First-principles data

At the evGW0 level, La2PO2 (#2) shows a computed band gap of 1.37 eV.
At the r2SCAN+rVV10 level, KGeCl3 (#33) shows a magnetic moment of 0.00 μB/atom.
At the r2SCAN+rVV10 level, the (100) facet of NaCl-type ThC shows a work function of 2.93 eV.
At the DFT code (PBEsol) level, Si: silicon with 1 As and 1 B added, and 3 Si removed, structure 5c384b shows an energy from the start of -0.24 eV.
According to r2SCAN+rVV10, the (213) facet of Cs2PdBr4 (#139) has a surface energy of 0.17 J/m2.
According to VASP (PBEsol with hybrid band edges), GaSb with 10^20.25 zinc dopant atoms per cubic centimetre, synthesized at 700 °C with the anion share set to 0.8 has a log10 of the holes per cm³ of 20.25, an acceptor level of 0.0107 eV and a supersaturation of -0.122 eV.
At the DFT (r2SCAN) level, Mg2Pt2GeSi (#11) shows a formation energy of -0.70 eV/atom.
At the DFT (r2SCAN) level, EuPdCu4 (#187) shows a density of 8.99 g/cm³, an energy above competing phases of 31 meV/atom, a cohesive energy of 3.89 eV/atom and a states at Fermi level of 0.48 per eV per atom.
According to r2SCAN+U ΔSCF, scaled to measurement, CsBaI3 (#63) has an estimated energy of Eu²⁺'s lowest 4f-5d absorption of 2.92 eV.
According to our DFT code (r2SCAN), SiGe alloy (Ge content: 5%, B concentration: 10^20.3/cm³, growth: 650 °C in 10^−1 bar hydrogen, post-growth anneal: 300 °C) has a log10 of the holes per cm³ of 20.30 and a supersaturation of 0.512 eV.
According to r2SCAN+rVV10, SrCdClF3 (#129) has a volume of 15.9 Å³/atom.
At the GW (G0W0 from r2SCAN) level, CaHgO2 (#166) (start: r²SCAN) shows a computed band gap of 4.37 eV.